Computed values

excess Bi atom in non-crystalline W2C, largest-void insertion with ionic relaxation, mean of the per-site values / r2SCAN meta-GGA (remark: a learned potential made the glass) / net atomic charge of Bi at its resting site from Bader analysis: 0.17 e / volume assigned to bismuth at rest by Bader partitioning of the charge density: 19.9 Å^3 / magnetic moment of Bi at its equilibrium site: 0 μB / separation of the bismuth atom from its closest neighbor in the relaxed state: 2.50 Å